Computed values

HSE06 gives tetragonal Fe4LaCa3C4 (space group #107) (-1.5% equibiaxial strain in (100)) a D(E) averaged from about 0.4 eV below to about 0.4 eV above EF of 0.348 states/eV per atom, an E(ε) − E(0) of 4.612 meV atom⁻¹ and a mean biaxial stress (tension positive) of -3.149 GPa.
PET-MAD-S 1.6 (machine-learned potential) predicts that orthorhombic Li2GeO3 (space group #36) has a lattice thermal conductivity (κxx + κyy + κzz)/3 at 300 K of 12.86 W/m-K and a κl,avg (300 K, no isotope scattering) of 13.24 W/m-K.
PET-OMat-S (machine-learned potential) predicts that trigonal Ga2CuRh3 (space group #164) has a lowest optical phonon frequency at Γ (imaginary shown as negative) of 122.7 cm⁻¹.
r²SCAN predicts that rhombohedral Th2N2ClF (space group #160) has an average high-frequency dielectric constant of 4.789, a directionally averaged long-wavelength refractive index of 2.188 and an extraordinary minus ordinary refractive index of -0.229.
PBEsol predicts that tetragonal Zn2HgCdSe4 (space group #111) (remark: without LO-TO splitting) has a highest Γ-point phonon frequency of 203 cm⁻¹.
PBEsol gives tetragonal AlTlCu2S4 (space group #82) a mean atomic volume of 19.8 Å^3/atom.
r²SCAN gives CuBi2ReO6 (space group C2/m) (remark: doubtful: two programs disagree under PBEsol) an a-axis length of 10.08 Å, a unit-cell edge length c of 5.192 Å and a β (conventional cell) of 110.0 deg.
HSE06 predicts that InAl2NAs2 (space group Cm) (remark: without LO-TO splitting) has a highest Γ-point phonon frequency of 649 cm⁻¹.
MACE-MPA-0 (machine-learned potential) gives monoclinic WMo2Cr3B6 (space group #5) (remark: without LO-TO splitting) a highest Γ-point phonon frequency of 785 cm⁻¹.
PBEsol predicts that rhombohedral GaSb (space group #166) (+2% [0001] uniaxial strain) has a D(E) averaged from about 0.2 eV below to about 0.2 eV above EF of 0.062 states/eV per atom, an E(ε) − E(0) of 3.154 meV atom⁻¹ and a stress along the uniaxial loading direction (positive for tension) of 1.743 GPa.
In the lab, As2O3 (arsenolite (cubic), Fd-3m) shows a density of 3.865 g/cm³ (298 K). r²SCAN predicts that trigonal As2O3 (space group #159) has a unit-cell edge length c of 5.622 Å, a volumetric mass density of 4.256 g/cm^3, an average nearest-neighbor distance of 1.798 Å, a shortest O nearest-neighbour distance of 1.795 Å and a maximum first-shell O–neighbour separation r_max of 1.850 Å.
PBEsol predicts that trigonal Cs3F2Br (space group #164) (-4.5% equibiaxial strain in (10-10), other strain components zero) has a lowest optical phonon frequency at Γ (imaginary shown as negative) of 48.05 cm⁻¹, an average high-frequency dielectric constant of 2.771 and a directionally averaged long-wavelength refractive index of 1.665.
HSE06 gives AlRh6Si4 (space group P-6m2) a mean atomic volume of 13.7 Å^3/atom.
r²SCAN predicts that GaAlB3N5 (space group R3m) (at 20 GPa) has a lowest optical phonon frequency at Γ (imaginary shown as negative) of 121.9 cm⁻¹.
optB88-vdW predicts that tetragonal CdZnCa8Ba2 (space group #139) has a bulk modulus of 18 GPa.
HSE06+BSE gives monoclinic Mg3Te2S (space group #9) (at 1.5 GPa) a BSE refractive index at 589 nm of 2.583.
r²SCAN+D3(BJ) predicts that trigonal TiHf2Se3Te3 (space group #156) (at 0.5 GPa) has a mean atomic volume of 26.4 Å^3/atom.
PET-OMAD-S (machine-learned potential) gives hexagonal Ti4HfSc (space group #174) a Hill shear modulus of 42.80 GPa, an isotropic Young's modulus in the Voigt–Reuss–Hill (VRH) scheme of 110.8 GPa, a Γ-point frequency of the computational cell's topmost phonon branch of 251.3 cm⁻¹, a Poisson's ratio (Hill) of 0.295, a longitudinal sound velocity vl (polycrystalline) of 4.869 km s⁻¹ and an aggregate shear-wave velocity VS of 2.627 km s⁻¹.
M06-SX gives monoclinic Ba2AgBr5 (space group #15) (at the lattice parameters of AgPb2Br5) a calculated minimum vertical band gap of 4.003 eV.
r²SCAN predicts that monoclinic Mg3SSeTe (space group #8) has a CBM effective mass of 0.23 m0.
HSE06 gives HfVZn (space group P4/nmm) a D(E) averaged from about 0.2 eV below to about 0.2 eV above EF of 0.739 states/eV per atom.
LDA gives VSi (space group P213) a D(E) averaged from about 0.2 eV below to about 0.2 eV above EF of 0.497 states/eV per atom.
r²SCAN predicts that trigonal Cd2SiO4 (space group #164) has a volumetric mass density of 5.697 g/cm^3, an average nearest-neighbor distance of 1.838 Å, an a-axis length of 6.419 Å, a unit-cell edge length c of 5.177 Å and a mean distance d_avg of the 6 nearest atoms from the Cd site of 2.330 Å.
r²SCAN gives monoclinic PtBi3In6 (space group #8) (remark: doubtful: the cell and its end members may not have kept one structure) a mixing enthalpy with respect to P-3m1 In3Bi2 and P-3m1 In3Pt2 of 18.78 meV atom⁻¹.
HISS predicts that hexagonal Ir3Mo (space group #194) has a calculated Eg of 0.00 eV.
LDA predicts that tetragonal Li2KAsS4 (space group #121) has a heat of formation of -0.96 eV/atom.
LDA gives cubic AlCu2Ti (space group #225) (-3% [110] uniaxial strain) a D(E) averaged from about 0.2 eV below to about 0.2 eV above EF of 0.399 states/eV per atom, a Fermi velocity averaged over the Fermi surface of 5.076 10⁵ m/s, an E(ε) − E(0) of 6.051 meV atom⁻¹ and a stress along the uniaxial loading direction (positive for tension) of -5.131 GPa.
HSE03 predicts that MnPdCuGe2 (space group I-4m2) has a mean atomic volume of 16.4 Å^3/atom.
HSE06 gives Ta4Pd5Pt (space group Cmmm) a lowest optical phonon frequency at Γ (imaginary shown as negative) of 78.45 cm⁻¹.
PBEsol predicts that rhombohedral BeK2Rb2P2 (space group #166) has a mean atomic volume of 33.2 Å^3/atom.
r²SCAN predicts that β-TeO3 (-3% equibiaxial strain in (0001), other strain components zero) has a calculated minimum vertical band gap of 2.294 eV.
r²SCAN predicts that monoclinic Tl2LaAcSe2S2 (space group #10) has a calculated Eg of 2.26 eV.